Calculated properties

Q: What does PET-OMat-S+D3(BJ) (machine-learned potential) give for tetragonal AgHg$_{2}$Te$_{4}$Tl (space group I$\bar{4}$2m)?
A: The formation energy from the elements is -0.06 eV/atom.

Q: What does MS2 give for tetragonal Sb$_{3}$SiV$_{2}$ (space group P$\bar{4}$m2)?
A: The formation energy from the elements is -0.07 eV/atom.

Task: estimate the SG4 result for orthorhombic CaCu$_{2}$ (space group Imma).
Answer: formation energy from the elements -0.04 eV/atom

Q: What does DFT (LDA) give for ZnCdC2N4 (space group R-3m) (1 + 1 superlattice) (remark: doubtful: it includes the strain energy of another functional's geometry)?
A: The formation energy from the elements is -0.14 eV/atom.

Q: What does PET-MAD-S 1.6 (machine-learned potential) give for CuSnSb2 (space group Cmmm)?
A: The formation energy from the elements is 0.19 eV/atom.

Q: What does r2SCAN+D3(BJ)-ATM+SOC give for monoclinic BrCa$_{4}$ISTe (space group P2/m)?
A: The formation energy from the elements is -1.82 eV/atom.

Q: What does DFT (LDA) give for Pb2Ge3Si3 (space group Pm)?
A: The formation energy from the elements is 0.23 eV/atom.

Task: estimate the DFT-PBEsol result for rhombohedral Li$_{2}$Na$_{2}$P$_{2}$Sr (space group R$\bar{3}$m).
Answer: formation energy from the elements -0.69 eV/atom

Q: What does PET-OMAD-S (machine-learned potential) give for orthorhombic Lu$_{2}$S$_{2}$Te (space group Immm)?
A: The formation energy from the elements is -1.64 eV/atom.

Task: estimate the DFT-PBEsol result for MgCd4ZnS6 (space group P3m1).
Answer: formation energy from the elements -0.79 eV/atom

Q: What does DFT (LDA) give for KRbH2I4 (space group I422)?
A: The formation energy from the elements is -1.08 eV/atom.

Task: estimate the DFT-HSE06 result for orthorhombic Hg$_{2}$Mg$_{2}$STe$_{3}$ (space group Pmm2).
Answer: formation energy from the elements -0.70 eV/atom

Task: estimate the DFT-HSE06 result for tetragonal MnSi$_{2}$W$_{5}$ (space group P$\bar{4}$m2) (remark: doubtful: a missing or small moment may come from starting with too little spin, or none).
Answer: formation energy from the elements 0.20 eV/atom

Task: estimate the DFT-r2SCAN result for tetragonal TaW$_{3}$ (space group P4/mmm).
Answer: formation energy from the elements -0.09 eV/atom

Task: estimate the DFT-PBEsol result for cubic Au$_{2}$Sr (space group Fd$\bar{3}$m).
Answer: formation energy from the elements -0.58 eV/atom

Q: What does PET-MAD-S 1.6 (machine-learned potential) give for cubic BaBiHgRb (space group F$\bar{4}$3m)?
A: The formation energy from the elements is -0.73 eV/atom.

Task: estimate the DFT-r2SCAN result for triclinic Al$_{7}$As$_{2}$P$_{4}$Sb (space group P1).
Answer: formation energy from the elements -0.62 eV/atom

Q: What does DFT-PBEsol give for monoclinic Cd$_{3}$Cl$_{3}$P (space group Pm)?
A: The formation energy from the elements is -0.72 eV/atom.

Task: estimate the DFT-PBEsol result for tetragonal CCuLa$_{2}$Ru (space group P4/mmm).
Answer: formation energy from the elements -0.13 eV/atom

Q: What does DFT-r2SCAN give for tetragonal As$_{2}$RbTa (space group I$\bar{4}$2d)?
A: The formation energy from the elements is -0.35 eV/atom.

Q: What does DFT-PBEsol give for TiZr2MoN4 (space group P3m1)?
A: The formation energy from the elements is -1.24 eV/atom.

Q: What does DFT (LDA) give for orthorhombic CoLi$_{3}$O$_{4}$ (space group Cmmm) (remark: not the ground state)?
A: The formation energy from the elements is -1.83 eV/atom.

Task: estimate the DFT (LDA) result for rhombohedral Ga$_{2}$SSe$_{3}$Tl$_{2}$ (space group R3m).
Answer: formation energy from the elements -0.35 eV/atom

Task: estimate the r2SCAN-L result for rhombohedral AsTeY$_{2}$ (space group R$\bar{3}$m).
Answer: formation energy from the elements -1.66 eV/atom